rev-vdW-DF2//r2SCAN+rVV10 gives the etch step (*O)3Si(OH) + HF(g) + H2O(g) → (*O)2SiF(OH) + *OH + H2O(g) (HF breaking the Si-O back bond, with H2O as the proton's relay) on amorphous SiO2 with 4.1 OH per nm² (at a site where one Si atom starts bonded to O at 1.59, O at 1.61, O at 1.64, O at 1.65 Å, 1.45 nm² cell) (remark: not checked against measurements; one patch of a glass that a learned potential made; one site of one small amorphous model; the surface is metastable, as it has a lower form) a total binding energy of the two co-adsorbed molecules before reaction (negative if bound) of -1.37 eV, an E_rxn, isolated reactants to isolated products of -1.03 eV, an E_rxn at the best site found, isolated reactants to isolated products of -1.34 eV and an energy of reaction from the isolated reactants to the adsorbed products, without desorption of -1.78 eV.